{"formula": "O_i defect in amorphous In-Ga-Zn oxide, cation ratio In:Ga:Zn = 2:1:2", "case": "site relaxing to a peroxide at q = 0, with O–Ga = 1.98 Å and O–In = 2.24 Å on one O, O–Zn = 1.95 and 1.99 Å on the other", "xc": "HISS", "remark": "a learned potential made the glass; not checked against measurements, and a related check on crystals missed; a single hole may be bound too weakly; one site in one model; a lower form of another sort isn't counted", "(0/-) CTL below the CBM [eV]": 0.57, "(-/2-) CTL below the CBM [eV]": 1.93, "(0/-) CTL above the VBM [eV]": 2.57, "(-/2-) CTL above the VBM [eV]": 1.21}
{"formula": "gas-phase dissociative electron attachment e⁻ + Zr(MeCp)Me → ZrMe + MeCp⁻", "xc": "B2GP-PLYP-D3(BJ)//ωB97X-D3(BJ)", "remark": "not checked against measurements; a ground state's spin is unsure; spin-contaminated", "0 K thermochemical threshold energy [eV]": 3.05}
{"formula": "WRh₃", "sg": "P6₃/mmc", "xc": "DFT (PBEsol)", "remark": "not checked against measurements", "(ħω_p,a)² [eV²]": 19.3, "c-axis Drude plasma energy squared [eV²]": 23.8}
{"formula": "low-quartz SiO₂ (0001) surface covered with geminal silanols at 9.7 OH groups per nm²", "case": "etch step (*O)2SiF2 + HCl(g) + H2O(g) → (*O)SiClF2 + *OH + H2O(g) (HCl breaking the Si-O back bond, with H2O as the proton's relay), 1.44 nm² surface cell", "xc": "r2SCAN+rVV10", "remark": "a lower adsorbed state, with the proton already passed, may exist; the saddle covers only a later part of the step", "vibrational zero-point correction to ΔE‡ with respect to the pre-reaction adsorption complex [eV]": 0.09}
{"formula": "Ru(0001), with a quarter layer of O in hcp hollows (2×2)", "case": "reaction ZnEt2 → ZnEt* + Et* (dissociative adsorption), 1.01 nm² cell", "xc": "rev-vdW-DF2//r2SCAN+rVV10", "remark": "not checked against measurements", "energy of the product relative to the separated reactants [eV]": -1.85, "reaction energy relative to the separated reactants, product at the best site found [eV]": -1.84}
{"formula": "gas-phase EI fragmentation pathway PdOCl + e⁻ → PdCl + O⁺ + 2e⁻", "xc": "CCSD(T)//ωB97X-D3(BJ)", "remark": "not checked against measurements", "0 K thermochemical threshold energy [eV]": 16.08}
{"formula": "a-InGaZnO (In:Ga:Zn = 3:1:1)", "case": "O atom (bonded to 3 In and 1 Ga; 3.42 Å from the defect) at an O vacancy holding one H (charge +1; as H on metal; the missing O was bonded to 2 In and 1 Ga; nearest metals Ga at 1.6 Å, In at 2.2 Å, In at 2.6 Å, In at 3.2 Å and In at 3.6 Å)", "xc": "LAK on r2SCAN geometries", "remark": "such values missed their lab check; a learned potential made the glass", "nuclear quadrupole coupling constant C_Q of ¹⁷O [MHz]": -1.72}
{"formula": "reaction SiBr* + H* → HBr* + Si* on Mo(321)", "xc": "harmonic transition-state theory on rev-vdW-DF2", "remark": "this method missed its lab check on barriers; probably too high; only an estimate, as no saddle converged", "log10 of the forward rate constant in site⁻¹ s⁻¹ at 200 °C and unit coverages": -7.0, "log10 of the forward rate constant in site⁻¹ s⁻¹ at 300 °C and unit coverages": -3.2, "log10 of the forward rate constant in site⁻¹ s⁻¹ at 400 °C and unit coverages": -0.6, "log10 of the reverse reaction rate per site in s⁻¹ at unit coverages and 300 °C": 1.2}
{"formula": "α-AlF3(01-12) at its fivefold site", "case": "ligand transfer F* + BCl3 → Cl* + BFCl2, which hands Cl to a top Al atom (originally bonded to 5 F), 1.92 nm² cell", "xc": "RPBE//r2SCAN+rVV10", "remark": "r2SCAN+rVV10 missed its lab check on barriers; a lower path may exist; the ligand ends on another atom; the saddle may be that of another motion", "overall energy barrier, desorption included (largest energy rise from any state to any later state) [eV]": 0.63}
{"formula": "amorphous In-Ga-Zn oxide (In:Ga:Zn = 1:3:6)", "case": "Zn atom (bonded to 4 O; 2.92 Å from the defect) at an O vacancy (charge +2; the missing O was bonded to 1 In and 2 Zn; nearest metals In at 2.3 Å, Zn at 2.6 Å, Zn at 2.9 Å, Zn at 2.9 Å and Zn at 3.1 Å)", "xc": "r2SCAN meta-GGA", "remark": "not checked against measurements; a learned potential made the glass; without the cell's charged background, about 0.2 eV higher per unit of positive charge; with the core hole its sign may differ", "initial-state Zn 1s core-level binding energy shift relative to the Zn average in the defect-free film [eV]": 0.03, "initial-state Zn 1s core-level shift (CLS) from the same atom's binding energy in the pristine structure [eV]": 0.16}
{"formula": "reaction [SbCl(OH)₅]⁻ + Cl⁻ + H⁺ ⇌ [SbCl₂(OH)₄]⁻ + H₂O in aqueous solution", "xc": "DLPNO-CCSD(T)/CBS//B3LYP-D4 plus ωB97M-V/SMD solvation with no outer waters and a literature proton hydration energy", "remark": "not checked against measurements, and ωB97M-V/SMD's mean absolute error on binding constants is 8.1 log units", "log K_eq at 25 °C": 7.7}
{"formula": "am-InGaZnO₄", "case": "In atom (neighbours O at 2.05, 2.12, 2.16, 2.29 and 2.44 Å; nearest metal Ga at 2.98 Å; 2.03 Å from the defect) with the most spin in its sphere at an O vacancy (charge +1; the missing O was bonded to 2 In and 2 Ga; nearest metals In at 2.0 Å, Ga at 2.1 Å, Ga at 2.3 Å, In at 2.6 Å and Zn at 2.9 Å)", "xc": "HSE06 on r2SCAN geometries", "remark": "not checked against measurements; a learned potential made the glass; it may ionize in a larger cell; this method's Ga and In couplings were 30 to 70% too small in two measured radicals; the isotropic part lacks core polarization; this form is never the stable one in HSE06", "¹¹⁵In isotropic hyperfine coupling constant [MHz]": 1997, "smallest-magnitude eigenvalue of the In-115 hyperfine matrix [MHz]": 1939, "¹¹⁵In hyperfine coupling tensor principal component (intermediate in magnitude) [MHz]": 1941, "largest-magnitude principal value of the ¹¹⁵In hyperfine tensor [MHz]": 2110}
{"formula": "gaseous Ta(SH)", "case": "name: (sulfanyl)tantalum", "xc": "ωB97X-D3(BJ)", "remark": "a ground state's spin is unsure", "ZPVE [eV]": 0.224}
{"formula": "tetragonal rutile tin(IV) oxide", "case": "(N_{O} + Hᵢ) complex, charge +1, spin 1/2, about Cs symmetry, nucleus: Sn with 5 O at 2.02 to 2.24 Å and 1 N at 2.10 Å, 2.1 Å from the atom with the most spin, mean of 2 alike", "xc": "PBEsol on HSE06 geometries", "remark": "a lower, rearranged state exists; the isotropic part lacks core polarization", "¹¹⁹Sn isotropic hyperfine parameter [MHz]": 401, "A_dip(¹¹⁹Sn) (A∥ = A_iso + 2A_dip) [MHz]": 7.84}
{"formula": "amorphous organosilica (SiCOH) with a quarter of its siloxane linkages replaced by Si-CH₂-Si (represented by Si₃₂C₁₆O₄₈H₃₂)", "case": "one N2 molecule, static, min.-energy site, 1 cell, d(center–nearest atom) = 3.25 Å in pristine glass, min. contact d(N···H) = 2.98 Å", "xc": "r2SCAN+rVV10", "remark": "the glass is a bond-switching model", "atoms-in-molecules (AIM) net molecular charge [e]": -0.01, "molecular bond length [Å]": 1.112, "maximum atomic displacement of the glass [Å]": 0.05, "strain energy of the glass network [eV]": 0.00}
{"formula": "amorphous oxide of Ga and Zn in the atomic ratio 5:1", "case": "12 O atoms (those within 4 Å of the defect) at interstitial H (charge -1; as H on metal; nearest metals Ga at 1.7 Å, Ga at 2.0 Å, Ga at 2.2 Å, Ga at 2.7 Å and Ga at 2.9 Å)", "xc": "r2SCAN meta-GGA", "remark": "not checked against measurements; a learned potential made the glass; usually not the lowest form at this charge; without the cell's charged background, about 0.2 eV higher per unit of positive charge", "average O 1s XPS binding-energy shift (initial-state approximation, referenced to the same atoms without the defect) [eV]": -0.13}